DFT results

| Compound | System | Theory | Remark | Result |
|---|---|---|---|---|
| the reaction tmeda* → CH3N(CH3)CH2CHN(CH3)CH3* + H* on Al-terminated NiAl(100) | tmeda: tetramethylethylenediamine | rev-vdW-DF2 | this method missed its lab check | forward activation barrier from the adsorbed reactant 1.23 eV; transition-state level on the energy profile, with the gas-phase reactant as zero -0.51 eV |
| IrF3* → IrF2* + F* on Ir(100) | - | r²SCAN+rVV10//rev-vdW-DF2 | the same calculation in rev-vdW-DF2 missed its lab check; further bonds break past the saddle | forward activation barrier from the adsorbed reactant 0.48 eV |